Computed values

Q: What does rev-vdW-DF2//r²SCAN+rVV10 give for bis(cyclopentadienyl)dimethylhafnium adsorbed on a full inhibitor layer of bis(dimethylamino)dimethylsilane (bound by SiMe2(NMe2)2 + H* → SiC4H12N* + C2H7N; 2.1 per nm²) on amorphous SiO2 with 4.1 OH/nm² (in-plane cell area 1.45 nm²) (remark: not checked against measurements; one patch of a glass that a learned potential made; the slab has a lower form)?
A: The adsorption energy of the intact molecule, negative when bound is -0.79 eV.

Q: What does RPBE//r²SCAN+rVV10 give for Mo(C6H6)2 adsorbed on bare Ru(0001) slab (in-plane cell area 1.01 nm²) (remark: not checked against measurements; a structure isn't fully relaxed; crowded by its periodic images; the adsorbed molecule has a nearly broken bond)?
A: The adsorption energy of the intact molecule, negative when bound is -1.23 eV.

Task: estimate the rev-vdW-DF2//r²SCAN+rVV10 result for Hf(NO3)4 adsorbed on a full inhibitor layer of acetic acid (bound by AcOH → C2H3O2* + ½ H2; 7.4 per nm²), less one molecule per cell, on bare W(110) slab (in-plane cell area 1.48 nm²) (remark: not checked against measurements; the adsorbed precursor is ionized, so this holds only at about one per cell).
Answer: adsorption energy of the intact molecule, negative when bound -1.04 eV

Task: estimate the r²SCAN+rVV10 result for bis(ethylcyclopentadienyl)ruthenium adsorbed on a full inhibitor layer of trichloro(propyl)silane (bound by Si(nPr)Cl3 + H* → SiC3H7Cl2* + HCl; 2.6 per nm²), less one molecule per cell, on amorphous Si3N4 with 4.3 NH2 and 4.3 NH per nm² (1.16 nm² cell) (remark: not checked against measurements; one patch of a glass that a learned potential made; the slab has a lower form).
Answer: adsorption energy of the intact molecule, negative when bound -0.75 eV